Computed values

Calculations on vanadium (V, which isn't a vacancy) on Si's site in Si2N2O (space group Cmc21) (charge 0, spin 1/2, about C1 symmetry, nucleus: V with 1 O at 1.75 Å and 3 N at 1.84 to 1.85 Å, part of the defect and with the most spin) with DD-PBE0 on HSE06 geometries (remark: not checked against measurements) yield a quadrupole coupling eQVzz/h of ⁵¹V of -6.94 MHz.